DFT results

According to r²SCAN+rVV10, a (100) slab of YHf2O5Cl (space group P21/c, #14) has a surface energy of 0.20 J m-2. At the r²SCAN+rVV10 level, the (210) surface of spinel CdAl2S4 (space group Fd-3m) shows a surface energy of 0.84 J m-2. According to r2SCAN, a (010) slab of Sr5Cu12ZrSi6Se24 (space group C2, #5) (remark: may be polar) has a surface energy of 0.19 J m-2. At the r²SCAN+rVV10 level, a (11-1) slab of Cs2Hg2I4Br2·H2O (space group Pc, #7) shows a surface energy of 0.23 J m-2. According to r2SCAN, a (311) slab of Co2NiSi (space group F-43m, #216) has a surface energy of 2.13 J m-2. According to r2SCAN, the (10-17) surface of KV4S8 (space group R3m) has a surface energy of 0.18 J m-2. According to r²SCAN+rVV10, the (111) surface of Ce2Y2O7 (space group Fd-3m) (remark: may be polar) has a surface energy of 1.00 J m-2. At the r²SCAN+rVV10 level, a (201) slab of SrSn2Se5 (space group Pbam, #55) shows a surface energy of 0.39 J m-2. At the r2SCAN level, a (10-12) slab of Ti3V2Si3 (space group P63/mcm, #193) shows a surface energy of 2.39 J m-2. At the r²SCAN+rVV10 level, a (001) slab of Cs2Ir2P2Cl (space group I4/mmm, #139) shows a surface energy of 0.46 J m-2. At the r2SCAN level, a (001) slab of W5Ge3 (space group I4/mcm, #140) shows a surface energy of 1.66 J m-2. At the r2SCAN level, a (101) slab of CuInSeS (space group I212121, #24) shows a surface energy of 0.47 J m-2. At the r2SCAN level, a (0001) slab of Al4Mo2O9 (space group P-3c1, #165) shows a surface energy of 2.47 J m-2. According to r2SCAN, a (011) slab of Zr3TaN2 (space group Cmcm, #63) has a surface energy of 2.15 J m-2. At the PBEsol level, the (010) surface of WPt2 (space group Immm) shows a surface energy of 2.72 J m-2. According to r2SCAN, a (1-10) slab of AgBi2NbTe2O10 (space group P-1, #2) (remark: perhaps lowered by a distortion) has a surface energy of 0.38 J m-2.